Computed values

Task: estimate the r2SCAN+rVV10 result for a (10-1)-oriented surface of BiPt₂RbFr₃Sb₃ [Pm].
Answer: surface energy 0.3 J/m2

Q: What does r2SCAN give for a (106)-oriented surface of WTa₃ [P4/mmm]?
A: The surface energy is 2.8 J/m2.

Task: estimate the r2SCAN result for a (001)-oriented surface of ordered CuIn₀.₅Ga₀.₅S₂ [I-42m].
Answer: surface energy 0.4 J/m2

Q: What does r2SCAN give for a (30-31)-oriented surface of Pd₄NiSr [P-6m2]?
A: The surface energy is 1.4 J/m2.

Q: What does r2SCAN give for a (100)-oriented surface of ReCo₃Zn₂AsS₇ [P-43m] (treated as non-magnetic) (remark: may be polar)?
A: The surface energy is 0.9 J/m2.

Task: estimate the r2SCAN result for a (20-25)-oriented surface of Ta₃O [R-3c].
Answer: surface energy 2.3 J/m2

Q: What does r2SCAN give for the (0001) surface of Mg3IrO6 [R3]?
A: The surface energy is 1.1 J/m2.

Task: estimate the r2SCAN+rVV10 result for a (031)-oriented surface of Au₂LaNaAs₂ [Pnnm].
Answer: surface energy 0.8 J/m2

Q: What does r2SCAN give for a (001)-oriented surface of TaAg₂SbO₆ [C2/m]?
A: The surface energy is 0.6 J/m2.

Task: estimate the r2SCAN result for a (100)-oriented surface of L21 TiFe₂Ge (treated as non-magnetic) (remark: may be polar).
Answer: surface energy 3.2 J/m2

Task: estimate the r2SCAN result for the (104) surface of Mn6RhAl [Amm2].
Answer: surface energy 1.8 J/m2

Q: What does r2SCAN give for a (110)-oriented surface of SnMnFe₂ [Cmcm]?
A: The surface energy is 1.2 J/m2.